compound; system; method; remark; Ni displacement from the ideal lattice site [Å]
cubic diamond (C); substitutional Ni atom, charge state +1, 1 unpaired electron; r2SCAN meta-GGA; rough, as its spin state depends on the k-points; 0.08
beta-SiC; Ni incorporated on the Si sublattice, net charge: -1, number of unpaired electrons: 3; r2SCAN meta-GGA; -; 0.00
alpha-Al2O3; Ni incorporated on the Al sublattice, net charge: -1, number of unpaired electrons: 2; r2SCAN meta-GGA; -; 0.02